Simulation summary

unsupported 6-cation-layer ZrO2 (101) slab cleaved from the tetragonal P42/nmc phase, bare surfaces, dopants in the second cation plane, 1 Nb_Zr and 1 N_O per 45 Å² cell, indexing cell 3.6 × 3.6 × 5.2 Å; r2SCAN+rVV10 (remark: not checked against measurements); distance between the closest pair of Nb and N atoms 1.89 angstrom; average change in bond vectors far from the dopants 0.03 angstrom